DFT results

crystal & symmetry & method & calculated density [g cm⁻³] & decomposition energy ΔEd (compound minus competing phases) [meV per atom] & E_coh per atom [eV/atom] & experiment \\
\hline
IGZO & #160 & r2SCAN meta-GGA & 6.40 & 22 & 4.46 & ZnInGaO4 (R-3m): density 6.1 g/cm³ (single crystal, epitaxial film, X-ray reflectivity) \\